Calculated properties

With binary-encounter-Bethe (BEB) theory on G0W0 levels//ωB97X-D3(BJ), we obtain for gaseous InF3(PMe3) (name: trifluoro(trimethylphosphine)indium) (remark: not checked against measurements) a total electron-impact ionization cross section at 100 eV of 19.4 Å², a total electron-impact ionization cross section at 200 eV of 16.5 Å², a total electron-impact ionization cross section at 500 eV of 10.3 Å² and a total electron-impact ionization cross section at 1000 eV of 6.44 Å².

With DFT-PBEsol, we obtain for a single Ir adatom at an A-type step on Ir(111) with 50% Ni in the edge row, at every other site (remark: the same calculation in r2SCAN+rVV10 missed its lab check on barriers; the adatom is metastable, as it's lower once it enters or rearranges the surface; the added element's arrangement is assumed) a barrier for descending the step by exchange, from its upper edge of 0.306 eV and a Ehrlich-Schwoebel barrier by exchange (descent saddle less terrace saddle) of -0.304 eV.

Calculations on interstitial Ga near the a-Al2O3/a-InGaZn4O7 interface (0.2 Å into the amorphous Al2O3 from interface 1, bonded to 4 O at charge +3, bonded to 3 O + 2 Zn at charge +1) with DFT-HSE06 (remark: one site in one model; one charge is only metastable; includes a wider rearrangement of the stack; the defect moves or rebonds away from this site; not converged with the cell's size; its depth differs with its charge; this method missed its lab check) yield a transition level above valence band of amorphous InGaZn4O7 (+3/+2) of 2.99 eV, a transition level below conduction band of amorphous InGaZn4O7 (+3/+2) of -0.51 eV, a transition level above valence band of amorphous Al2O3 (+3/+2) of 2.85 eV, a transition level below conduction band of amorphous Al2O3 (+3/+2) of 2.59 eV, a transition level above valence band of amorphous InGaZn4O7 (+3/+1) of 2.49 eV and a transition level below conduction band of amorphous InGaZn4O7 (+3/+1) of -0.02 eV.

Calculations on the reaction AlCl3* → AlCl2* + Cl* on Al/Rh-terminated RhAl(110) precovered with 11.9 F per nm² (1.01 nm² cell) with harmonic transition-state theory on optB88-vdW//rev-vdW-DF2 (remark: the same calculation in rev-vdW-DF2 missed its lab check on clean surfaces' barriers; the surface itself rearranges; counts from the reactant's rearranged layer; may include a further rebuilding of the surface; any barrier to entering the layer is left out; may be too fast, as any rise to the separated fragments isn't counted) yield a log10 of the reaction probability per collision from the gas (300 °C, if the layer doesn't block it) of 0.0.

With rev-vdW-DF2, we obtain for the reaction Si(CH3)2(OC(CF3)(CHC(CF3)(O)))* → hfac* + Si(CH3)2* on Cu(111) (hfac: hexafluoroacetylacetonate) (remark: this method missed its lab check; the top lies below the separated reactants or products) an activation barrier from the adsorbed reactant of 0.54 eV.

Calculations on a single Nb adatom at a B step (with a triangular microfacet) of Au(111) with transition-state theory on PBEsol with r2SCAN+rVV10's prefactor (remark: the same calculation in r2SCAN+rVV10 missed its lab check on barriers; only a scale, as the barrier is under 3 kT) yield a rate per path of hopping on the terrace (400 °C) of 1.9e+11 s⁻¹.

With DFT-HSE06, we obtain for Y on Ge's site in rutile GeO2 (P42/mnm) (net spin 2 μB at charge +1 and 1 μB at charge 0) (remark: such values missed their lab check) an effective phonon energy (charge +1, along the +1/0 configuration coordinate) of 33 meV, a relaxation energy (charge 0, from the geometry of charge +1) of 1.26 eV, a Huang Rhys factor (charge 0, from the geometry of charge +1) of 27 and an effective phonon energy (charge 0, along the +1/0 configuration coordinate) of 39 meV.

With RPBE on rescaled rev-vdW-DF2 geometries, we obtain for I substituting for one Si atom 2.7 Å below the Si-terminated (10-11) surface of MoSi2 in its hexagonal form (remark: the same calculation in rev-vdW-DF2 missed its lab check on pure metals; metastable, as a structure with a displaced host atom lies over 1 eV lower) a substitution energy (I taken from gaseous HI minus ½ H2, Si returned to solid Si) of 4.46 eV and a segregation energy (from the like site 4.5 Å deep, negative if this site is favored) of -0.55 eV.

With r2SCAN-D4//ωB97X-D3(BJ), we obtain for the product complex of the gas-phase ligand exchange Rh(acac)(cod) + SiCl4 → Rh(cod)Cl + SiCl3OC(CH3)(CHC(CH3)(O)) (singlet; acac: acetylacetonate, cod: 1,5-cyclooctadiene) (remark: not checked against measurements) an enthalpy at 298 K relative to the separated reactants of -31.5 kJ/mol.

Calculations on a freestanding 1.65-nm-thick (101)-oriented thin film of Pt2Si (platinum silicide) (I4/mmm) (15 atomic layers, both faces Pt-terminated and cut 0.82 Å above the next Si layer, 300 K, current along [010]) with RPBE on rescaled r2SCAN geometries (remark: not checked against measurements) yield a ballistic conductance per width of 9.83 G₀/nm, a ballistic conductance per cross-sectional area of 0.457 ×10¹⁵ S/m², a ratio to the bulk's ballistic conductance per area of 0.936 and a ratio to the bulk's conductivity (at the same constant relaxation time) of 0.729.

Calculations on the reaction Ba* + 2 F* + 2 C2H6(g) → Ba vacancy + Ba(C2H5)2(g) + 2 HF(g) at a top Ba atom (originally bonded to 7 F) on BaF2 surface with (111) orientation (1.48 nm² cell) with HSE06-D3(BJ)//r2SCAN+rVV10 (remark: r2SCAN+rVV10 missed its lab check on which materials etch) yield an overall reaction energy per atom removed of 11.53 eV.

With rev-vdW-DF2, we obtain for N2H4* → NH2NH* + H* on Ru(0001) with 1.9 chd per nm² (1.59 nm² cell, chd: 1,3-cyclohexadiene) a N-H distance in the transition state (breaking bond) of 1.51 Å, a magnitude of the transition state's imaginary frequency (rigid slab) of 1149 cm-1, a net Bader charge on the adsorbate in the transition state of -0.22 e and a zero-point correction to the forward barrier of -0.27 eV.